neodymium oxytungstate [P2_12_12_1, No. 19]
functional: r2SCAN meta-GGA
electron mass (along a): 3.3 m_e
electron mass (along b): 16 m_e
electron mass (along c): 28 m_e

K2 La1 P2 S7 [P2_1/c, No. 14]
functional: r2SCAN+rVV10
electron mass (along b): 0.65 m_e
electron mass (at 5° from a): 2.1 m_e
electron mass (at 5° from the normal to the ab plane): 5.3 m_e

BaCaPa2O7 [I-4m2]
functional: r2SCAN meta-GGA
electron mass (in the ab plane): 16 m_e

Br2 O2 Pb3 [Pnma, No. 62]
functional: r2SCAN+rVV10
electron mass (along a): 0.21 m_e
electron mass (along b): 0.85 m_e
electron mass (along c): 3.9 m_e

Cs1 Li1 O3 Th1 [Cmcm, No. 63]
functional: r2SCAN meta-GGA
electron mass (along a): 0.88 m_e
electron mass (along c): 1.7 m_e
electron mass (along b): 11 m_e

CdCl2-type cobalt dichloride
functional: r2SCAN+U+rVV10
electron mass (in the ab plane): 11 m_e

CsPbScI6 [P312]
functional: r2SCAN+rVV10
electron mass (in the ab plane): 26 m_e
electron mass (along c): 22 m_e

Cr1 P2 Se7 Tl1 [C2, No. 5]
functional: r2SCAN+rVV10
electron mass (at 13° from the normal to the bc plane): 0.48 m_e
electron mass (along b): 1.3 m_e
electron mass (at 13° from c): 2.0 m_e

I1 Mg3 O6 [R-3, No. 148]
functional: r2SCAN meta-GGA
electron mass (in the ab plane): 1.7 m_e
electron mass (along c): 1.3 m_e

thortveitite-type manganous pyrophosphate
functional: r2SCAN+U
electron mass (along a): 0.48 m_e
electron mass (along b): 0.51 m_e
electron mass (normal to the ab plane): 0.54 m_e

I6 Mg1 Mn2 [C2/m, No. 12]
functional: r2SCAN+U+rVV10
electron mass (along b): 0.50 m_e
electron mass (at 4° from the normal to the ab plane): 48 m_e

Al1 Ce1 H8 Li2 [P-1, No. 2]
functional: r2SCAN meta-GGA
electron mass (at 11° from c): 13 m_e
electron mass (at 20° from [1−10]): 30 m_e
electron mass (at 22° from [110]): 36 m_e

erbium(III) bromide [C2/m, No. 12]
functional: r2SCAN+rVV10
electron mass (along b): 0.72 m_e
electron mass (at 9° from [101]): 0.91 m_e
electron mass (at 11° from [10−1]): 1.8 m_e

Cl7 Tl3 U1 [P1, No. 1]
functional: r2SCAN+U
electron mass (at 8° from [1−10]): 17 m_e
electron mass (at 6° from c): 29 m_e

GdPSe3S [P-1]
functional: r2SCAN+rVV10
electron mass (at 23° from [110]): 0.68 m_e
electron mass (at 27° from [1−1−1]): 0.87 m_e
electron mass (at 23° from c): 2.4 m_e

barium tetrapolyphosphate [P-1, No. 2]
functional: r2SCAN meta-GGA
electron mass (at 14° from b): 0.49 m_e
electron mass (at 3° from the normal to the ab plane): 0.50 m_e
electron mass (along a): 0.58 m_e

Bi1 Cl8 Mn2 Rb1 [P-1, No. 2]
functional: r2SCAN+U+rVV10
electron mass (at 3° from [1−10]): 0.97 m_e
electron mass (at 13° from [111]): 5.2 m_e
electron mass (at 8° from [11−1]): 18 m_e

Ag1 Cs1 F5 Ni1 [Imma, No. 74]
functional: r2SCAN+U
electron mass (along c): 0.69 m_e
electron mass (along b): 1.0 m_e
electron mass (along a): 3.1 m_e

Au1 S3 Sb1 [P2_1/c, No. 14]
functional: r2SCAN+rVV10
electron mass (at 11° from the normal to the bc plane): 0.19 m_e
electron mass (at 11° from c): 0.89 m_e
electron mass (along b): 1.0 m_e

Au1 O2 Rb5 Te1 [P4/mmm, No. 123]
functional: r2SCAN+rVV10
electron mass (in the ab plane): 0.89 m_e
electron mass (along c): 1.5 m_e

Ba2 In1 O5 Tl1 [Ima2, No. 46]
functional: r2SCAN meta-GGA
electron mass (along a): 0.25 m_e
electron mass (along b): 0.32 m_e
electron mass (along c): 0.32 m_e

C1 Ho1 N2 O2 Tm1 [P3m1, No. 156]
functional: r2SCAN meta-GGA
electron mass (in the ab plane): 0.58 m_e
electron mass (along c): 1.2 m_e

Mo5 O17 Tl4 [P-1, No. 2]
functional: r2SCAN meta-GGA
electron mass (at 11° from [01−1]): 7.7 m_e
electron mass (at 12° from the normal to the bc plane): 16 m_e

Cl3 Ga1 Sn1 [R-3, No. 148]
functional: r2SCAN+rVV10
electron mass (in the ab plane): 1.1 m_e
electron mass (along c): 0.67 m_e